Simulation summary

With derived from HSE06, and from the study of self-trapping (r²SCAN+rVV10, with the carrier's self-interaction removed), with any spin-orbit correction, we obtain for C2CsO4Rb (space group Pmc21, orthorhombic) a computed conduction band minimum relative to the small hole polaron level, with any spin-orbit correction to Eg of 1.62 eV.
Calculations on K3ScBr6 (space group C2/c) with derived from HSE06, and from the study of self-trapping (r²SCAN+rVV10, with the carrier's self-interaction removed), with any spin-orbit correction yield a computed conduction band minimum relative to the small hole polaron level, with any spin-orbit correction to Eg of 2.39 eV.
Calculations on BiMg2TaO6 (space group R3) with derived from HSE06, and from the study of self-trapping (r²SCAN, with the carrier's self-interaction removed), with any spin-orbit correction yield a computed conduction band minimum relative to the small hole polaron level, with any spin-orbit correction to Eg of 1.63 eV.
With derived from HSE06, and from the study of self-trapping (r²SCAN, with the carrier's self-interaction removed), with any spin-orbit correction, we obtain for BeF4Hg (space group Ama2, orthorhombic) a computed conduction band minimum relative to the small hole polaron level, with any spin-orbit correction to Eg of 1.65 eV.